Simulation summary

r²SCAN with semicore states predicts that an O atom (bonded to 3 In and 1 Ga at 1.87 to 2.26 Å) in a-In-Ga-O (cation ratio In:Ga = 2:1) (defect-free, quenched sample 1) (remark: such values missed their lab check; a learned potential made the glass) has a quadrupole coupling C_Q of ¹⁷O of -2.94 MHz.